Computed values

- K₂PtC₂ (P6₃/mmc): r²SCAN ρ 4.21 g/cm³, decomposition energy (negative if stable) 52 meV atom⁻¹, cohesive energy per atom 4.65 eV per atom